Task: estimate the LAK result for PbGeSiO₆ (P2).
Answer: directionally averaged hole effective mass (harmonic mean) 2.942 mₑ

Task: estimate the PBE+D3(BJ) result for HfZrTiS₆ (P3m1) (remark: doubtful: the gap is so narrow that the bands may be inverted).
Answer: directionally averaged hole effective mass (harmonic mean) 0.554 mₑ

Q: What does DFT-LDA give for ScAlO₃ (scandium aluminate) (Pm-3m)?
A: The directionally averaged hole effective mass (harmonic mean) is 0.625 mₑ.

Task: estimate the GGA-PBE result for LaSnAlTiO₆ (F-43m) (remark: doubtful).
Answer: directionally averaged hole effective mass (harmonic mean) 0.859 mₑ

Q: What does r2SCAN meta-GGA give for ordered Cd₀.₅Zn₀.₅In₂O₄ (F-43m) (ε_[001] = -0.75%, uniaxial) (remark: doubtful)?
A: The directionally averaged hole effective mass (harmonic mean) is 2.755 mₑ.

Task: estimate the GGA-PBE result for Mg₄CdSnO₆ (P-3m1).
Answer: directionally averaged hole effective mass (harmonic mean) 2.179 mₑ

Q: What does GGA-PBEsol give for ordered Ga₀.₇₅Al₀.₂₅Sb₀.₂₅As₀.₇₅ (Pm) (remark: doubtful: the gap is so narrow that the bands may be inverted)?
A: The directionally averaged hole effective mass (harmonic mean) is 0.068 mₑ.

Task: estimate the r2SCAN meta-GGA result for YAlN₂ (C2/m) (remark: doubtful).
Answer: directionally averaged hole effective mass (harmonic mean) 0.691 mₑ